According to r²SCAN, manganese at the titanium position in Al2CuPtTi2 (P-6m2, No. 187) (1 in 16) (remark: doubtful: the cells may be in different spin or electronic states, so their differences needn't come from the stated change) has a substitution energy of -0.1 eV.
According to HSE06, molybdenum at the titanium position in AlGe2LaTi (I-4m2, No. 119) (1 in 5) has a substitution energy of 1.2 eV.
At the rVV10 level, bismuth at the tin position (next to 6 S) in S2SnTe2Zr (P3m1, No. 156) (1 in 8) shows a substitution energy of 0.3 eV.
According to r²SCAN, Ag substituting for Zn in Au7Zn (Fm-3m) (1 in 4) has a substitution energy of 0.2 eV.
At the r2SCAN+D4 level, silicon at the phosphorus position (10-fold site) in Cs3Cu2P2Rb (Pm, No. 6) (1 in 8) shows a substitution energy of 2.1 eV.
At the MACE-MPA-0 (machine-learned potential) level, beryllium at the lithium position in Li2O (Fm-3m, No. 225) (1 in 32) shows a substitution energy of -0.6 eV.
At the SevenNet-l3i5 (machine-learned potential) level, Ag substituting for Ir in YIrAl4Si2 (P4/mmm) (1 in 4) shows a substitution energy of 3.3 eV.
According to HSE06, selenium at the bromine position (6-fold site) in Br2LiRb (P4/nmm, No. 129) (1 in 16) (remark: doubtful: the cell's symmetry or starting geometry may have kept it from a lower structure) has a substitution energy of 3.2 eV.
At the PBEsol level, titanium at the iron position (next to 2 Fe and 6 Si) in Fe2Si (P-3m1, No. 164) (1 in 24) shows a substitution energy of 0.3 eV.
According to HSE06, sulfur at the tellurium position (6-fold site) in Nb3Te4 (P63/m, No. 176) (1 in 16) has a substitution energy of -0.8 eV.
According to PET-OMat-S (machine-learned potential), antimony at the tin position in C2GeSi2Sn (P63mc, No. 186) (1 in 8) has a substitution energy of 1.4 eV.
At the r2SCAN+SOC level, vanadium at the platinum position in PtTi3 (Pm-3n, No. 223) (1 in 8) shows a substitution energy of 3.5 eV.
According to vdW-DF2, lead at the molybdenum position (site 2 of 2) in MoN (P63/mmc, No. 194) (1 in 16) (remark: doubtful: it includes the strain energy of another functional's geometry) has a substitution energy of 6.3 eV.
At the HSE06 level, lanthanum at the barium position in double perovskite Ba2NiO6Os (1 in 8) (remark: doubtful: it includes the strain energy of another functional's geometry) shows a substitution energy of -3.4 eV.
At the HSE06 level, polonium at the tellurium position in Ag2S2SeTe (Cc, No. 9) (1 in 8) shows a substitution energy of 0.0 eV.
At the r²SCAN level, selenium at the arsenic position (next to 2 Ga and 2 In) in As3Ga3InP (P1, No. 1) (1 in 12) (remark: doubtful) shows a substitution energy of 0.3 eV.